DFT results

We ran transition-state theory on RPBE//r2SCAN+rVV10 on the reaction Sb (second layer) + Si (top layer) → Sb (top layer) + Si (second layer) (direct exchange between the top two layers; the two bonded atoms swap places directly, with no adatom or vacancy to help) on adsorbate-free Si(001)-(2×1) strained biaxially by −3.0% in the surface plane (surface cell area 2.22 nm²) (remark: not checked against measurements) and found that its log10 k (k in s⁻¹) at 400 °C is 10.3, its log10 k (k in s⁻¹) at 600 °C is 11.0, its log10 k (k in s⁻¹) at 800 °C is 11.4 and its log10 k (k in s⁻¹) at 1000 °C is 11.7. When the reaction FC6H4NH2 → C6H5FN* + H* (by C-H scission) on clean Cu(111) (0.88 nm² surface unit cell) is calculated with r2SCAN+rVV10 (remark: this method missed its lab check on barriers), the energy barrier with respect to the adsorbed state is 1.46 eV and the apparent barrier (transition state vs. separated reactants) is 0.28 eV. We ran scalar-relativistic r2SCAN on the Si + Cs system (two neutral atoms in free space) (energies in the center-of-mass system, classical scattering by the repulsive branch of the lowest state identified) (remark: not checked against measurements) and found that its diffusion cross-section Q⁽¹⁾ at E = 100 eV is 4.70 Å², its diffusion cross-section Q⁽¹⁾ at E = 300 eV is 2.64 Å², its diffusion cross-section Q⁽¹⁾ at E = 1000 eV is 1.29 Å² and its diffusion cross-section Q⁽¹⁾ at E = 3000 eV is 0.609 Å². We ran ωB97X-D3(BJ) on the gas-phase transition structure for the formation of Si(CH<sub>3</sub>)<sub>3</sub>(OSi(OSiH<sub>3</sub>)<sub>3</sub>) and HCl from SiCl(CH<sub>3</sub>)<sub>3</sub> and Si(OH)(OSiH<sub>3</sub>)<sub>3</sub> (singlet path; second reactant: a molecular model of a lone silanol; surface modeled: silica) and found that its interatomic distance R(Si-Cl) of the cleaving bond is 2.37 Å, its MBO(Si–Cl) for the breaking bond is 0.70, its interatomic distance R(H-O) of the cleaving bond is 0.99 Å, its MBO(H–O) for the breaking bond is 0.81, its bond-forming Si···O distance is 2.04 Å and its Mayer bond order of the developing silicon–oxygen bond is 0.49. We ran LAK on r2SCAN geometries on heavily doped Ge (Fd-3m) with Bi substituting for 1.85% of the host atoms (8.1×10²⁰ cm⁻³) (periodically doped with neutral impurities, r2SCAN cell parameters from before doping, excluding SOC, CB edge read at the L point) (remark: not checked against measurements) and found that its E<sub>F</sub> relative to the CB edge (undoped host, rigid bands, equal number of added electrons) is 0.399 eV and its DOS(E<sub>F</sub>) of the pristine host under equivalent rigid-band electron doping is 5.4e+21 per eV per cm³. When the aqueous-phase F⁻ attack that cleaves the Si–N bond of the SiN_x model cluster Si(OH)<sub>3</sub>-NH<sub>2</sub> (no further explicit waters, etchant at 1 mol/L, associative path) is calculated with DLPNO-CCSD(T)/CBS//B3LYP-D4 plus ωB97M-V/SMD solvation (remark: this method missed its lab check; the change with temperature is unreliable; with so few waters the separated reactants lie too high, so the etchant seems too reactive; ωB97M-V's Si-N barriers are far below those from measured etch rates), the per-bond log10 TST rate (rate in s⁻¹) for 1 M etchant at T = 80 °C is 4.3. We ran ωB97M-V/SMD//B3LYP-D4 on the aqueous reaction Si(NH<sub>2</sub>)F<sub>2</sub>-N(SiH<sub>3</sub>)<sub>2</sub> + OH⁻ (Si–N scission, SiN_x cluster model) (explicit solvation by 3 further H2O, 1 mol dm⁻³ etchant, by an associative mechanism) (remark: this method missed its lab check) and found that its ΔG(INT3, adduct) vs. separated reactants at 25 °C is -59.9 kJ/mol, its Gibbs free energy change from the separated reactants to the fourth intermediate (an adduct) at 25 °C is -0.8 kJ/mol, its Gibbs free energy at 25 °C of the fifth transition structure (breaking Si–N bond) referenced to the infinitely separated reactants is 2.3 kJ/mol and its ΔG(separated reactants → product complex) at 25 °C is -73.2 kJ/mol. When the a fault with a vector of about [0.44 -0.38 0.5], which began as the Al-rich antiphase boundary on (2 1 0) with displacement vector 1/2[1 -1 1] in CsCl-type OsAl is calculated with LAK + Landauer transport (remark: the same calculation in r2SCAN missed its lab check on pure metals' clean boundaries; it slid to another displacement vector as it relaxed), the resistance-area product is 2.19 fΩ m², the 1 − T̄ (T̄ = mean electron transmission probability) is 74.4 % and the Landauer conductance per unit area is 0.3397 ×10¹⁵ S/m². When cubic gallium arsenide GaAs [F-43m, No. 216] (uniaxial tension along [100] superimposed on a constant hydrostatic pressure of 4 GPa, other stress components relaxed, stress and strain relative to the hydrostatic state) is calculated with DFT (r2SCAN), the ΔV/V<sub>0</sub> at 30% tensile strain is 13.5 % and the ΔV/V<sub>0</sub> at 32.5% tensile strain is 13.6 %. We ran B2GP-PLYP-D3(BJ)//ωB97X-D3(BJ) on the gas-phase dissociative electron attachment e⁻ + MoCl2(NCMe) → MoCl(NCMe)⁻ + Cl (NCMe: acetonitrile) (remark: not checked against measurements) and found that its thermochemical threshold E<sub>th</sub>(0 K) is 3.72 eV. When the reaction CoCp2 → Co(C5H5)* + C5H5* (CoCp2 = bis(cyclopentadienyl)cobalt) on clean Co(0001) (0.84 nm² surface unit cell) is calculated with optB88-vdW//r2SCAN+rVV10 (remark: r2SCAN+rVV10 missed its lab check on barriers; from a constrained structure, not a true saddle), the apparent barrier (transition state vs. separated reactants) is -0.83 eV. When gaseous CoCp(N2) (name: (cyclopentadienyl)(dinitrogen)cobalt) is calculated with r2SCAN-D4//ωB97X-D3(BJ), the vertical ionisation energy (VIE) is 7.21 eV.